Calculated properties

Task: estimate the MACE-MPA-0 (machine-learned potential) result for β-Al₂SrO₄ in P6₃22, no. 182 (lattice parameters set to BaAl₂O₄ values) (remark: without LO-TO splitting).
Answer: maximum zone-center phonon frequency (no LO-TO splitting) 945 cm-1

Q: What does HSE06 give for Cd₂Au₂La in I4/mmm, no. 139 (remark: without LO-TO splitting)?
A: The maximum zone-center phonon frequency (no LO-TO splitting) is 139 cm-1.

Q: What does PET-MAD-S 1.6 (machine-learned potential) give for Mo4ZnSiC2 in P-6m2 (remark: without LO-TO splitting)?
A: The maximum zone-center phonon frequency (no LO-TO splitting) is 573 cm-1.

Task: estimate the rev-vdW-DF2 result for InOCl in Pmmn, no. 59 (remark: without LO-TO splitting).
Answer: maximum zone-center phonon frequency (no LO-TO splitting) 609 cm-1

Q: What does PET-OMat-S (machine-learned potential) give for La2Ag3NiAl2 in P3m1 (remark: without LO-TO splitting)?
A: The maximum zone-center phonon frequency (no LO-TO splitting) is 259 cm-1.

Q: What does SevenNet-l3i5 (machine-learned potential) give for ordered Cd₀.₈Hg₀.₂S in I-4m2, no. 119 (remark: without LO-TO splitting)?
A: The maximum zone-center phonon frequency (no LO-TO splitting) is 269 cm-1.

Q: What does HISS give for Ag₅Nb in P4/mmm, no. 123 (remark: without LO-TO splitting)?
A: The maximum zone-center phonon frequency (no LO-TO splitting) is 181 cm-1.

Q: What does PET-OMAD-S (machine-learned potential) give for AgYBaSe₃ in Cmcm, no. 63 (remark: without LO-TO splitting)?
A: The maximum zone-center phonon frequency (no LO-TO splitting) is 190 cm-1.

Q: What does r2SCAN give for GaAlSrB₂O₇ in R3, no. 146 (-3% biaxial strain parallel to (0001)) (remark: without LO-TO splitting)?
A: The maximum zone-center phonon frequency (no LO-TO splitting) is 1319 cm-1.

Task: estimate the PBEsol result for Mo₃Hf in P4/mmm, no. 123 (remark: without LO-TO splitting).
Answer: maximum zone-center phonon frequency (no LO-TO splitting) 245 cm-1

Task: estimate the HSE06 result for Ta2GaC MAX phase in P63/mmc (+2.4% uniaxial strain along [1-100], other dimensions held) (remark: without LO-TO splitting).
Answer: maximum zone-center phonon frequency (no LO-TO splitting) 688 cm-1

Task: estimate the PET-OMAD-S (machine-learned potential) result for Al₂Ru in I4/mmm, no. 139 (uniaxial [001] strain of +2.25%, laterally clamped) (remark: without LO-TO splitting).
Answer: maximum zone-center phonon frequency (no LO-TO splitting) 408 cm-1

Task: estimate the PET-OMAD-S (machine-learned potential) result for ordered In₀.₅Ga₀.₅P₀.₂₅As₀.₇₅ in R3m, no. 160 (under 2 GPa pressure) (remark: without LO-TO splitting).
Answer: maximum zone-center phonon frequency (no LO-TO splitting) 327 cm-1

Task: estimate the PBEsol result for ordered Sc₀.₅Ga₀.₅N in Cm, no. 8 (ε_[010] = +1%, uniaxial) (remark: without LO-TO splitting).
Answer: maximum zone-center phonon frequency (no LO-TO splitting) 693 cm-1

Q: What does r2SCAN give for SO₃ in Pnna, no. 52 (remark: without LO-TO splitting)?
A: The maximum zone-center phonon frequency (no LO-TO splitting) is 952 cm-1.

Task: estimate the SevenNet-0 (machine-learned potential) result for Al₃RuY₃Si₂ in P-62m, no. 189 (remark: without LO-TO splitting).
Answer: maximum zone-center phonon frequency (no LO-TO splitting) 284 cm-1

Task: estimate the r2SCAN result for Mo₂Ti in Cmmm, no. 65 (remark: without LO-TO splitting).
Answer: maximum zone-center phonon frequency (no LO-TO splitting) 278 cm-1

Q: What does PBEsol give for VTa₂TiC₃ in R3m, no. 160 (remark: without LO-TO splitting)?
A: The maximum zone-center phonon frequency (no LO-TO splitting) is 719 cm-1.

Task: estimate the PET-OMAD-S (machine-learned potential) result for CsPSSe₂ in Immm, no. 71 (ε_[100] = -0.8%, uniaxial) (remark: without LO-TO splitting).
Answer: maximum zone-center phonon frequency (no LO-TO splitting) 506 cm-1

Q: What does PBEsol give for Ni₂HfSi₂ in I4/mmm, no. 139 (under 10 GPa pressure) (remark: without LO-TO splitting)?
A: The maximum zone-center phonon frequency (no LO-TO splitting) is 564 cm-1.

Q: What does MACE-MPA-0 (machine-learned potential) give for TaMoZnPt in Pmmm (remark: without LO-TO splitting)?
A: The maximum zone-center phonon frequency (no LO-TO splitting) is 209 cm-1.

Task: estimate the HISS result for La3MnSb in P4mm (remark: without LO-TO splitting).
Answer: maximum zone-center phonon frequency (no LO-TO splitting) 349 cm-1

Task: estimate the PBE0 result for FePTe in P2₁/c, no. 14 (lattice parameters set to FeAsTe values) (remark: without LO-TO splitting).
Answer: maximum zone-center phonon frequency (no LO-TO splitting) 402 cm-1

Task: estimate the GAM result for In3AlAs2Sb2 in P3m1 (at 2 GPa) (remark: without LO-TO splitting).
Answer: maximum zone-center phonon frequency (no LO-TO splitting) 323 cm-1